Simulation summary

| Formula | Symmetry | System | Theory | Result | measured |
|---|---|---|---|---|---|
| barium orthotitanate | Cmcm | - | r2SCAN | formation energy -3.27 eV per atom | Ba2TiO4 (P21/c): formation enthalpy -538 kcal/mol (298 K) |
| CuTeSeCl | P2₁/c | - | r²SCAN+rVV10 | hole mass in the heaviest direction 5.63 mₑ; holes' distance to the next band at their edge 0.10 eV; electrons' least distance to the next band, among the states near their edge 0.00 eV; holes' least distance to the next band, among the states near their edge 0.00 eV; hole mass in the lightest direction within the layers 1.66 mₑ; ratio of the heaviest to the lightest hole mass within the layers 1.1 | - |
| LuAl(BO₃)₂ | R-3 | temperature: 300, grain: 20, mass of: Lu, mass: 45.0 | Boltzmann equation in r²SCAN, with Lu's mass set to 45 | mean lattice thermal conductivity at 300 K by the Boltzmann equation in r2SCAN, with one element's mass changed 17.85 W/(m K); lattice thermal conductivity in its best direction at 300 K by the Boltzmann equation in r2SCAN, with one element's mass changed 18.85 W/(m K); lattice thermal conductivity in its worst direction at 300 K by the Boltzmann equation in r2SCAN, with one element's mass changed 15.84 W/(m K); ratio of the best direction's lattice thermal conductivity to the worst's at 300 K by the Boltzmann equation in r2SCAN, with one element's mass changed 1.19; mean lattice thermal conductivity with one isotope of each element at 300 K by the Boltzmann equation in r2SCAN, with one element's mass changed 17.98 W/(m K); mean width of the phonons, as a share of their frequency, at 300 K by the Boltzmann equation in r2SCAN, with one element's mass changed 1.0 % | - |
| nickel monophosphide | Pbca | - | r2SCAN | spin polarisation of the current, negative for the minority spin 0.0 %; lowest plasma frequency of any direction 2.34 eV; highest plasma frequency of any direction 2.84 eV; resistivity times mean free path 26.6 10⁻¹⁶ Ω m²; resistivity times mean free path, along the best axis 23.3 10⁻¹⁶ Ω m²; resistivity times mean free path, along the worst axis 29.3 10⁻¹⁶ Ω m² | - |